We ran r²SCAN+rVV10 on glassy indium tin silicon oxide (Sn/(In+Sn+Si) = 0.34, Si/(In+Sn+Si) = 0.3) (remark: a learned potential made the glass) and found that its average In Born effective charge Z* is 3.28 e, its average O Born effective charge Z* is -1.92 e, its average Si Born effective charge Z* is 3.32 e and its average Sn Born effective charge Z* is 3.92 e.